DFT results

Within r²SCAN+U, BaCu(SeO₄)₂ (#2) is found to have a Cu quadrupolar coupling constant CQ (absolute value) of 125 MHz, a highest Cu NQR frequency of 62.6 MHz, a Vzz at the Se nucleus of -2.30 ×10²¹ V/m² and a (Vxx − Vyy)/Vzz at the Se site of 0.94.
Within DFT (r2SCAN), BaPb (Cmcm) is found to have an average interband contribution to Im(ε) in the 800–2500 nm range of 8.2.
Ba₆Pd₅O₁₅ (#5) was studied in r²SCAN+SOC, where its hole-band spin splitting equals 5 meV and its spin splitting ΔCB equals 12 meV.
SrNi₂Cu₃ (#191) was studied in DFT (r2SCAN), where its single-crystal elastic constant C11 equals 149 GPa, its single-crystal elastic constant C12 equals 77.5 GPa, its single-crystal elastic constant C13 equals 82.3 GPa, its single-crystal elastic constant C33 equals 212 GPa and its single-crystal elastic constant C44 equals 60.6 GPa.